We ran r2SCAN+rVV10//rev-vdW-DF2 on Ti(CH3CH(CH3)O)4 adsorbed on Si-terminated C54-TiSi2(111) precovered with 7.7 Cl per nm² (1.82 nm² cell) (remark: the same calculation in rev-vdW-DF2 missed its lab check on clean surfaces; the surface itself rearranges; an adsorbed state may be short-lived; may include a further rebuilding of the surface) and found that its adsorption energy (negative if bound) is -0.79 eV.